{"formula": "KIn4", "sg": "I4/mmm", "case": "Hf dopant on a K site (Hf_K), 1 in 5", "xc": "GGA-PBE", "average distance from the dopant site to its 16 nearest neighbors [Å]": 3.910, "relative change in volume per atom [%]": -0.635}